DFT results

Compound & Case & Functional & Remark & Attacked-Ge Bader charge [e] & Leaving Se Bader charge [e] & net Bader charge on the reacting molecule's O [e] & Bader charge q(H) of the transferred atom [e] \\
\hline
amorphous GeSe2 & reaction Ge-Se + H2O → Ge-OH + H-Se of one molecule with one Ge-Se bond, at one 2.39 Å bond picked as typical, with the attacked Ge bonded to 4 Se, and the leaving Se to 2 Ge at an angle of 78° to the bond, with the molecule beside it, before it reacts & r2SCAN+rVV10 & a learned potential made the glass & 0.98 & -0.52 & -1.23 & 0.60 \\